Computed values

Within r²SCAN on r²SCAN+rVV10 geometries, a freestanding (010)-oriented monoclinic HfO2 (P21/c) thin film with a thickness of 6 cation layers (2x1 slab supercell without adsorbates) (remark: not checked against measurements) is found to have a specific surface energy (mean of both faces) of 1.56 J m-2, an energy with respect to the bulk monoclinic (P21/c) phase of 428.4 meV per cation and an absolute electrostatic potential energy difference between the vacuum regions on either side of the slab of 0.00 eV.